r2SCANh predicts that Pb2Sn6Se5S3 (space group Cm) (remark: doubtful: it includes the strain energy of another functional's geometry) has an energy of mixing ΔE$_{mix}$ (reference states: PbSn$_{3}$S$_{4}$ and PbSn$_{3}$Se$_{4}$, both in space group Pm) of 5.312 meV per atom.

r2SCANh predicts that PbSn3SeS3 (space group Cm) (remark: doubtful: it includes the strain energy of another functional's geometry) has an energy of mixing ΔE$_{mix}$ (reference states: PbSn$_{3}$S$_{4}$ and PbSn$_{3}$Se$_{4}$, both in space group Pm) of 2.913 meV per atom.